{"compound": "TiAl (titanium aluminide)", "space_group": "P4/mmm", "system": "Br interstitial, lowest-energy site, Br coordinated by 2 Al and 4 Ti, host Al pushed off lattice sites", "method": "r2SCAN", "remark": "run without spin, though r2SCAN would give the crystal moments", "closest Br-Al contact [Å]": 2.26, "closest Br-Ti contact [Å]": 2.41, "off-centre distance of bromine from the closest ideal aluminum site (vacated) [Å]": 1.21}